Compound, System, Functional, Remark, ⁶⁷Zn C_Q [MHz]
amorphous InGaZnO4 generated with a cooling rate of 3 K/ps, "Zn atom (bonded to 5 O at 1.92 to 2.29 Å), undefected host, quenched structure no. 2", r2SCAN with semicore states, "such values missed their lab check; a learned potential made the glass; the sign means little, as η is near 1", -25.9